trigonal BaInOsO6 [P312] / DFT (r2SCAN) / effective mass of holes in the a–b plane: 2.4 m0 / hole effective mass along [001]: 4.7 m0
orthorhombic MgPdTe [Pnma] / DFT (r2SCAN) / real permittivity ε′ at 633 nm: 10 / Im(ε) at 633 nm: 9.1
triclinic C9H12ClN3O3Zn [P-1] / r2SCAN+rVV10 / Zn–O nearest-neighbor distance: 1.99 Å / H–Cl nearest-neighbor distance: 2.10 Å
triclinic La3IrAu [P-1] / DFT (r2SCAN) / DOS(E_F) (with SOC): 0.77 per eV per atom
monoclinic Cs2Sc2PaSe6 [C2/m] / r2SCAN+rVV10 / spontaneous magnetization: 0.033 T
LaRh2As2 [C2/m] / DFT (r2SCAN) / compression modulus: 99 GPa
TaRhPd2 [P4/mmm] / DFT (r2SCAN) / plasma frequency: 3.05 eV / rms electron group velocity at E_F: 6.21 ×10⁵ m/s / product of resistivity and mean free path: 37.4 ×10⁻¹⁶ Ω m² / minimum plasma frequency: 2.96 eV / max. plasma freq.: 3.23 eV / ρλ product along the best axis: 35.1 ×10⁻¹⁶ Ω m²
tetragonal Ba3Mg [P4/mmm] / DFT (r2SCAN) / net spin moment: 0.03 μB per atom
tetragonal Ti3CoPt2 [P4/mmm] / DFT (r2SCAN) / net spin moment: 0.34 μB per atom
Y3Al11 [Immm] / DFT (r2SCAN) / L*: 84 / colour parameter a*: 0.00 / colour coordinate b*: 0.00 / CIE 1976 a,b chroma: 0.00
Ca4YIn5 [P4/mmm] / DFT (r2SCAN) / modulus of rigidity: 23.9 GPa / E: 60.2 GPa / Poisson's ratio: 0.26 / ρ: 4.90 g/cc / bulk modulus −V(∂P/∂V): 41.6 GPa / Ranganathan–Ostoja-Starzewski anisotropy index: 2.9
trigonal YMg2Rh3 [P-3m1] / DFT (r2SCAN) / spectral reflectance R(λ) at 450 nm: 51 % / spectral reflectance R(λ) at 550 nm: 57 % / spectral reflectance R(λ) at 633 nm: 56 % / spectral reflectance R(λ) at 650 nm: 56 %